Computed values

Within GFN1-xTB (tight binding), Ti3HfO8 [No. 21] (-3% biaxial strain in the (001) plane, other dimensions held) (remark: doubtful) is found to have a hole effective mass mh* harmonically averaged over directions of 2.764 m_0.
Within LAK, Li2HOCl [No. 62] (remark: doubtful) is found to have a hole effective mass mh* harmonically averaged over directions of 3.961 m_0.